Calculated properties

Formula, Case, Theory, Remark, Result
gaseous AlMe2(O2CH), name: (formato)dimethylaluminium, ωB97M-V//ωB97X-D3(BJ), the ion is at best metastable, "carbon 2p content of the orbital containing the added electron in the relaxed negative ion 52 %; oxygen 2p content of the orbital containing the added electron in the relaxed negative ion 32 %; carbon 2s content of the orbital containing the added electron in the relaxed negative ion 6 %; r_rms (added-electron orbital, anion at its optimized geometry) 1.6 Å"
gaseous TaF5(py), name: pentafluoro(pyridine)tantalum, ωB97M-V//ωB97X-D3(BJ), -, "carbon 2p content of the orbital containing the added electron in the relaxed negative ion 68 %; nitrogen 2p content of the orbital containing the added electron in the relaxed negative ion 17 %; tantalum 5d content of the orbital containing the added electron in the relaxed negative ion 9 %; r_rms (added-electron orbital, anion at its optimized geometry) 2.2 Å"
gaseous W(CO)5(PH3), name: pentacarbonyl(phosphine)tungsten, ωB97M-V//ωB97X-D3(BJ), the ion is at best metastable, "carbon 2p content of the orbital containing the added electron in the relaxed negative ion 51 %; oxygen 2p content of the orbital containing the added electron in the relaxed negative ion 20 %; phosphorus 3s content of the orbital containing the added electron in the relaxed negative ion 8 %; hydrogen 1s content of the orbital containing the added electron in the relaxed negative ion 4 %; fraction of the excess-electron orbital not spanned by the occupied free-atom shells at the anion equilibrium geometry 11 %; r_rms (added-electron orbital, anion at its optimized geometry) 3.0 Å"
gaseous Ir(acac)(chd), "name: (acetylacetonato)(1,3-cyclohexadiene)iridium", ωB97M-V//ωB97X-D3(BJ), -, "carbon 2p content of the orbital containing the added electron in the relaxed negative ion 61 %; oxygen 2p content of the orbital containing the added electron in the relaxed negative ion 23 %; hydrogen 1s content of the orbital containing the added electron in the relaxed negative ion 9 %; fraction of the excess-electron orbital not spanned by the occupied free-atom shells at the anion equilibrium geometry 5 %; r_rms (added-electron orbital, anion at its optimized geometry) 2.2 Å"
gaseous Rh(MeCp)(CO)2, name: dicarbonyl(methylcyclopentadienyl)rhodium, ωB97M-V//ωB97X-D3(BJ), -, "carbon 2p content of the orbital containing the added electron in the relaxed negative ion 40 %; rhodium 4d content of the orbital containing the added electron in the relaxed negative ion 33 %; carbon 2s content of the orbital containing the added electron in the relaxed negative ion 12 %; oxygen 2p content of the orbital containing the added electron in the relaxed negative ion 8 %; fraction of the excess-electron orbital not spanned by the occupied free-atom shells at the anion equilibrium geometry 6 %; r_rms (added-electron orbital, anion at its optimized geometry) 2.2 Å"
gaseous BMe3(NCMe), name: (acetonitrile)trimethylboron, ωB97M-V//ωB97X-D3(BJ), -, "carbon 2p content of the orbital containing the added electron in the relaxed negative ion 38 %; nitrogen 2p content of the orbital containing the added electron in the relaxed negative ion 34 %; carbon 2s content of the orbital containing the added electron in the relaxed negative ion 11 %; hydrogen 1s content of the orbital containing the added electron in the relaxed negative ion 6 %; fraction of the excess-electron orbital not spanned by the occupied free-atom shells at the anion equilibrium geometry 11 %; r_rms (added-electron orbital, anion at its optimized geometry) 1.9 Å"
gaseous AlH3(CO), name: carbonyltrihydridoaluminium, ωB97M-V//ωB97X-D3(BJ), -, "carbon 2p content of the orbital containing the added electron in the relaxed negative ion 57 %; oxygen 2p content of the orbital containing the added electron in the relaxed negative ion 26 %; hydrogen 1s content of the orbital containing the added electron in the relaxed negative ion 6 %; fraction of the excess-electron orbital not spanned by the occupied free-atom shells at the anion equilibrium geometry 8 %; r_rms (added-electron orbital, anion at its optimized geometry) 1.7 Å"
gaseous MnCl(CO)2, name: dicarbonylchloromanganese, ωB97M-V//ωB97X-D3(BJ), a ground state's spin is unsure; spin-contaminated, "carbon 2p content of the orbital containing the added electron in the relaxed negative ion 42 %; manganese 3d content of the orbital containing the added electron in the relaxed negative ion 28 %; oxygen 2p content of the orbital containing the added electron in the relaxed negative ion 24 %; fraction of the excess-electron orbital not spanned by the occupied free-atom shells at the anion equilibrium geometry 7 %; r_rms (added-electron orbital, anion at its optimized geometry) 1.8 Å"
gaseous Ir(SiH3)(CO)3, name: tricarbonyl(silyl)iridium, ωB97M-V//ωB97X-D3(BJ), -, carbon 2p content of the orbital containing the added electron in the relaxed negative ion 32 %; silicon 3p content of the orbital containing the added electron in the relaxed negative ion 17 %; oxygen 2p content of the orbital containing the added electron in the relaxed negative ion 15 %; iridium 5d content of the orbital containing the added electron in the relaxed negative ion 15 %; iridium 6s content of the orbital containing the added electron in the relaxed negative ion 6 %; silicon 3s content of the orbital containing the added electron in the relaxed negative ion 5 %
gaseous C2H5, name: ethyl radical, ωB97M-V//ωB97X-D3(BJ), more diffuse functions might bind the anion more; the ion is at best metastable, "carbon 2p content of the orbital containing the added electron in the relaxed negative ion 81 %; hydrogen 1s content of the orbital containing the added electron in the relaxed negative ion 8 %; carbon 2s content of the orbital containing the added electron in the relaxed negative ion 8 %; r_rms (added-electron orbital, anion at its optimized geometry) 1.6 Å"
gaseous (CF3)2CO, name: hexafluoroacetone, ωB97M-V//ωB97X-D3(BJ), -, "carbon 2p content of the orbital containing the added electron in the relaxed negative ion 47 %; oxygen 2p content of the orbital containing the added electron in the relaxed negative ion 37 %; fluorine 2p content of the orbital containing the added electron in the relaxed negative ion 9 %; fraction of the excess-electron orbital not spanned by the occupied free-atom shells at the anion equilibrium geometry 5 %; r_rms (added-electron orbital, anion at its optimized geometry) 1.5 Å"
gaseous CHF2CF2, "name: 1,1,2,2-tetrafluoroethyl radical", ωB97M-V//ωB97X-D3(BJ), -, "carbon 2p content of the orbital containing the added electron in the relaxed negative ion 52 %; carbon 2s content of the orbital containing the added electron in the relaxed negative ion 20 %; fluorine 2p content of the orbital containing the added electron in the relaxed negative ion 17 %; hydrogen 1s content of the orbital containing the added electron in the relaxed negative ion 5 %; fraction of the excess-electron orbital not spanned by the occupied free-atom shells at the anion equilibrium geometry 6 %; r_rms (added-electron orbital, anion at its optimized geometry) 1.4 Å"
gaseous CCl2Br, name: bromodichloromethyl radical, ωB97M-V//ωB97X-D3(BJ), -, "carbon 2p content of the orbital containing the added electron in the relaxed negative ion 37 %; chlorine 3p content of the orbital containing the added electron in the relaxed negative ion 24 %; carbon 2s content of the orbital containing the added electron in the relaxed negative ion 21 %; bromine 4p content of the orbital containing the added electron in the relaxed negative ion 15 %; r_rms (added-electron orbital, anion at its optimized geometry) 1.8 Å"
gaseous GeCl2(py), name: dichloro(pyridine)germanium, ωB97M-V//ωB97X-D3(BJ), -, "carbon 2p content of the orbital containing the added electron in the relaxed negative ion 73 %; nitrogen 2p content of the orbital containing the added electron in the relaxed negative ion 22 %; r_rms (added-electron orbital, anion at its optimized geometry) 2.0 Å"
gaseous SiH3(hfac), name: (hexafluoroacetylacetonato)silane, ωB97M-V//ωB97X-D3(BJ), -, "carbon 2p content of the orbital containing the added electron in the relaxed negative ion 64 %; oxygen 2p content of the orbital containing the added electron in the relaxed negative ion 26 %; fluorine 2p content of the orbital containing the added electron in the relaxed negative ion 5 %; r_rms (added-electron orbital, anion at its optimized geometry) 1.9 Å"
gaseous Ir(EtCp)(C2H4)2, name: (ethylcyclopentadienyl)bis(ethylene)iridium, ωB97M-V//ωB97X-D3(BJ), the ion is at best metastable, "carbon 2p content of the orbital containing the added electron in the relaxed negative ion 48 %; iridium 5d content of the orbital containing the added electron in the relaxed negative ion 39 %; fraction of the excess-electron orbital not spanned by the occupied free-atom shells at the anion equilibrium geometry 5 %; r_rms (added-electron orbital, anion at its optimized geometry) 2.3 Å"
gaseous CH2CHO, name: vinoxy radical, ωB97M-V//ωB97X-D3(BJ), -, "carbon 2p content of the orbital containing the added electron in the relaxed negative ion 65 %; oxygen 2p content of the orbital containing the added electron in the relaxed negative ion 33 %; r_rms (added-electron orbital, anion at its optimized geometry) 1.6 Å"
gaseous BMe2(NCO), name: (isocyanato)dimethylborane, ωB97M-V//ωB97X-D3(BJ), the ion is at best metastable, carbon 2p content of the orbital containing the added electron in the relaxed negative ion 30 %; oxygen 2p content of the orbital containing the added electron in the relaxed negative ion 20 %; boron 2p content of the orbital containing the added electron in the relaxed negative ion 13 %; carbon 2s content of the orbital containing the added electron in the relaxed negative ion 12 %; nitrogen 2p content of the orbital containing the added electron in the relaxed negative ion 12 %; fraction of the excess-electron orbital not spanned by the occupied free-atom shells at the anion equilibrium geometry 10 %
gaseous Ir(acac)(cod), "name: (acetylacetonato)(1,5-cyclooctadiene)iridium", ωB97M-V//ωB97X-D3(BJ), -, "carbon 2p content of the orbital containing the added electron in the relaxed negative ion 62 %; oxygen 2p content of the orbital containing the added electron in the relaxed negative ion 23 %; hydrogen 1s content of the orbital containing the added electron in the relaxed negative ion 9 %; fraction of the excess-electron orbital not spanned by the occupied free-atom shells at the anion equilibrium geometry 6 %; r_rms (added-electron orbital, anion at its optimized geometry) 2.2 Å"
gaseous Ru(dmbd)(CO)2, "name: dicarbonyl(2,3-dimethylbutadiene)ruthenium", ωB97M-V//ωB97X-D3(BJ), -, "carbon 2p content of the orbital containing the added electron in the relaxed negative ion 40 %; ruthenium 4d content of the orbital containing the added electron in the relaxed negative ion 32 %; ruthenium 5s content of the orbital containing the added electron in the relaxed negative ion 10 %; oxygen 2p content of the orbital containing the added electron in the relaxed negative ion 7 %; fraction of the excess-electron orbital not spanned by the occupied free-atom shells at the anion equilibrium geometry 6 %; r_rms (added-electron orbital, anion at its optimized geometry) 2.1 Å"
gaseous CBrI, name: bromoiodomethylene, ωB97M-V//ωB97X-D3(BJ), -, "carbon 2p content of the orbital containing the added electron in the relaxed negative ion 75 %; bromine 4p content of the orbital containing the added electron in the relaxed negative ion 11 %; iodine 5p content of the orbital containing the added electron in the relaxed negative ion 11 %; r_rms (added-electron orbital, anion at its optimized geometry) 1.7 Å"
gaseous Mo(CO)5, name: pentacarbonylmolybdenum, ωB97M-V//ωB97X-D3(BJ), -, "carbon 2p content of the orbital containing the added electron in the relaxed negative ion 46 %; molybdenum 4d content of the orbital containing the added electron in the relaxed negative ion 21 %; oxygen 2p content of the orbital containing the added electron in the relaxed negative ion 18 %; molybdenum 5s content of the orbital containing the added electron in the relaxed negative ion 5 %; fraction of the excess-electron orbital not spanned by the occupied free-atom shells at the anion equilibrium geometry 6 %; r_rms (added-electron orbital, anion at its optimized geometry) 2.2 Å"
gaseous CH2F, name: fluoromethyl radical, ωB97M-V//ωB97X-D3(BJ), -, "carbon 2p content of the orbital containing the added electron in the relaxed negative ion 73 %; carbon 2s content of the orbital containing the added electron in the relaxed negative ion 13 %; fluorine 2p content of the orbital containing the added electron in the relaxed negative ion 9 %; r_rms (added-electron orbital, anion at its optimized geometry) 1.4 Å"
gaseous CF2=C=CF2, name: tetrafluoroallene, ωB97M-V//ωB97X-D3(BJ), -, "carbon 2p content of the orbital containing the added electron in the relaxed negative ion 76 %; fluorine 2p content of the orbital containing the added electron in the relaxed negative ion 20 %; fraction of the excess-electron orbital not spanned by the occupied free-atom shells at the anion equilibrium geometry 4 %; r_rms (added-electron orbital, anion at its optimized geometry) 1.7 Å"